Calculated properties

Task: estimate the r2SCAN+U result for actinium chromium ruthenium oxide (AcCrRuO<sub>6</sub>) (C2).
Answer: absolute value of the spin moment μ<sub>S</sub> at the Cr site (SOC included) 1.75 μ_B and absolute value of the spin moment μ<sub>S</sub> at the Ru site (SOC included) 1.49 μ_B

Q: What does r2SCAN give for W4Mo5Cr (P4/mmm) (remark: metallic, and in good metals electrons carry most of the heat)?
A: The B/G is 2.16, the longitudinal wave speed c<sub>L</sub> is 5.85 km s⁻¹, the v<sub>t</sub> is 3.13 km s⁻¹, the average speed of sound is 3.50 km s⁻¹, the Debye characteristic temperature is 419 K and the amorphous limit of the lattice thermal conductivity is 1.1 W m-1 K-1.